Formula, Symmetry, Case, Theory, Remark, Result
cubic Y2O3, Ia-3, "Fe_Y, lowest-energy configuration for each charge state", r²SCAN, the supercell may bias an open shell's anisotropy; not checked against measurements, lowest principal value of the elastic dipole (positive if it expands the crystal) (charge 0) -12.1 eV; middle principal value of the elastic dipole (positive if it expands the crystal) (charge 0) -12.1 eV; highest principal value of the elastic dipole (positive if it expands the crystal) (charge 0) -8.8 eV
reaction Cu(hfac)2* → Cu(CF3C(O)CC(CF3)O)(hfac)* + H* on Al/Cu-terminated η2-CuAl(001) (axes b < c < a), -, hfac: hexafluoroacetylacetonate, optB88-vdW//rev-vdW-DF2, "the same calculation in rev-vdW-DF2 missed its lab check; it probably has a faster way to split; only an estimate, as no saddle converged; further bonds break past the saddle", activation barrier from the adsorbed reactant 1.12 eV; energy of the transition state relative to the gas-phase reactant -4.61 eV
alpha-Al2O3, R-3c, "vacancy of O next to a vacancy of O, net spin 0 μB at charge +2 and 1 μB at charge +1", HSE, such values missed their lab check, "relaxation energy (charge +2, from the geometry of charge +1) 1.13 eV; Huang Rhys factor (charge +2, from the geometry of charge +1) 17; effective phonon energy (charge +2, along the +2/+1 configuration coordinate) 55 meV; relaxation energy (charge +1, from the geometry of charge +2) 1.13 eV; Huang Rhys factor (charge +1, from the geometry of charge +2) 17; effective phonon energy (charge +1, along the +2/+1 configuration coordinate) 54 meV"
amorphous Ga-Zn mixed oxide with a molar Ga-to-Zn ratio of 1:5, -, "Zn atom (bonded to 4 O; 2.39 Å from the defect) at interstitial H (charge -1; as a hydroxyl; nearest metals Zn at 2.2 Å, Zn at 2.4 Å, Zn at 2.4 Å, Zn at 2.4 Å and Zn at 2.8 Å)", HSE06 on r²SCAN geometries, "such values missed their lab check; a learned potential made the glass; it may ionize in a larger cell; metals trap two of the electrons, and in HSE06 such forms are almost never as stable as charge +1; includes a lasting rearrangement of the glass", quadrupole coupling C_Q of ⁶⁷Zn -21.6 MHz